DFT (LDA) gives SnSi2 (space group Imma) (on the lattice of GeSi2) a theoretical band gap of 0.0 eV.